Computed values

compound; space group; case; functional; remark; result
HfZrO4; Pc; Mg on Hf's site next to Ta on Hf's site, an ordered alloy, in its lowest form at each charge; HSE; "the supercell may bias an open shell's anisotropy; not checked against measurements"; "linear strain dependence of the formation energy under in-plane biaxial tension on (001), defect charge -2, Fermi level pinned at the valence band edge 13 meV/%; strain sensitivity of the charged-state formation energy at the VBM, q = -2, uniaxial tensile stress along [100], signed per unit tensile strain 46 meV/%"
CaF2; Fm-3m; vacancy of Ca next to interstitial F, in its lowest form at each charge; r²SCAN; "the supercell may bias an open shell's anisotropy; not checked against measurements"; "(dE_f/dε_∥)_min over orientations, (001) biaxial strain, tension positive, q = 0 -129 meV/%; biaxial strain coefficient of the defect formation energy ((001) plane, tensile positive), highest value over all orientations, charge state 0 -59 meV/%; minimum ∂E_form/∂ε over orientations, uniaxial tension along [110] with lateral relaxation, charge state 0 -54 meV/%; rate of change of the formation energy with uniaxial-stress tensile strain along [110], q = 0, highest value over orientations 6 meV/%"
monoclinic hafnium dioxide; P21/c; Zr_Hf-S_O associate, most stable geometry for each charge state; HSE; "the supercell may bias an open shell's anisotropy; not checked against measurements"; "linear strain dependence of the formation energy under in-plane biaxial tension on (001), defect charge -1, Fermi level pinned at the valence band edge -328 meV/%; strain sensitivity of the charged-state formation energy at the VBM, q = -1, uniaxial tensile stress along [100], signed per unit tensile strain -69 meV/%"
rutile SnO2; P42/mnm; Al on Sn's site next to Al on Sn's site, in its lowest form at each charge; HSE; "the supercell may bias an open shell's anisotropy; not checked against measurements"; "biaxial strain coefficient of the formation energy, (001) plane, tensile strain positive, charge state q = 0 142 meV/%; minimum ∂E_form/∂ε over orientations, uniaxial tension along [100] with lateral relaxation, charge state 0 27 meV/%; rate of change of the formation energy with uniaxial-stress tensile strain along [100], q = 0, highest value over orientations 32 meV/%"
alpha-quartz silicon dioxide; P3221; V_O-Sn_Si associate, most stable geometry for each charge state; DD-r2SCAN; "the supercell may bias an open shell's anisotropy; not checked against measurements"; "linear strain dependence of the formation energy under in-plane biaxial tension on (001), defect charge -1, Fermi level pinned at the valence band edge -45 meV/%; dE_f/dε for uniaxial stress ∥ [100] (ε > 0 in tension, q = -1, E_F = E_VBM, min. over orientations) -42 meV/%; maximum strain derivative of the defect formation energy over orientations, uniaxial tension along [100], charge state -1, Fermi level at the VBM -2 meV/%"
beta-Ga2O3; C2/m; Be on Ga's site next to Hf on Ga's site, in its lowest form at each charge; DD-r2SCAN; "the supercell may bias an open shell's anisotropy; not checked against measurements"; "linear strain dependence of the formation energy under in-plane biaxial tension on (001), defect charge +1, Fermi level pinned at the valence band edge 3 meV/%; strain sensitivity of the charged-state formation energy at the VBM, q = +1, uniaxial tensile stress along [100], signed per unit tensile strain 2 meV/%"
monoclinic zirconium oxide; P21/c; Ti_Zr-F_O associate, most stable geometry for each charge state; HSE; "the supercell may bias an open shell's anisotropy; not checked against measurements"; "biaxial strain coefficient of the formation energy, (001) plane, tensile strain positive, charge state q = 0 36 meV/%; slope of defect formation energy vs. axial tensile strain, uniaxial stress in the [100] direction, q = 0 8 meV/%"
alpha-Al2O3; R-3c; F on O's site next to Hf on Al's site, in its lowest form at each charge; r²SCAN; "the supercell may bias an open shell's anisotropy; not checked against measurements"; "linear strain dependence of the formation energy under in-plane biaxial tension on (001), defect charge +1, Fermi level pinned at the valence band edge -187 meV/%; dE_f/dε for uniaxial stress ∥ [100] (ε > 0 in tension, q = +1, E_F = E_VBM, min. over orientations) -130 meV/%; maximum strain derivative of the defect formation energy over orientations, uniaxial tension along [100], charge state +1, Fermi level at the VBM -23 meV/%"
cubic scandium(III) oxide; -; V_O-N_O associate, most stable geometry for each charge state; HSE; "the supercell may bias an open shell's anisotropy; not checked against measurements"; "(dE_f/dε_∥)_min over orientations, (001) biaxial strain, tension positive, q = 0 -41 meV/%; biaxial strain coefficient of the defect formation energy ((001) plane, tensile positive), highest value over all orientations, charge state 0 -28 meV/%; minimum ∂E_form/∂ε over orientations, uniaxial tension along [110] with lateral relaxation, charge state 0 -31 meV/%; rate of change of the formation energy with uniaxial-stress tensile strain along [110], q = 0, highest value over orientations 0 meV/%"
hexagonal lanthanum(III) oxide; P-3m1; Y_La-Hf_La associate, most stable geometry for each charge state; r²SCAN; "the supercell may bias an open shell's anisotropy; not checked against measurements"; "biaxial strain coefficient of the formation energy, (001) plane, tensile strain positive, charge state q = 0 195 meV/%; minimum ∂E_form/∂ε over orientations, uniaxial tension along [100] with lateral relaxation, charge state 0 7 meV/%; rate of change of the formation energy with uniaxial-stress tensile strain along [100], q = 0, highest value over orientations 53 meV/%"
cubic yttrium(III) oxide; -; O_i-Zr_Y associate, most stable geometry for each charge state; DD-r2SCAN; "the supercell may bias an open shell's anisotropy; unreliable, as a carrier is only weakly bound; not checked against measurements"; "minimum dE_f/dε over defect orientations for biaxial tensile strain in the (001) plane, q = -2, E_F at the VBM -47 meV/%; biaxial strain coefficient of the defect formation energy ((001) plane, tensile positive), highest value over all orientations, charge state -2, Fermi energy at the valence-band edge -36 meV/%; dE_f/dε for uniaxial stress ∥ [110] (ε > 0 in tension, q = -2, E_F = E_VBM, min. over orientations) -45 meV/%; maximum strain derivative of the defect formation energy over orientations, uniaxial tension along [110], charge state -2, Fermi level at the VBM 15 meV/%"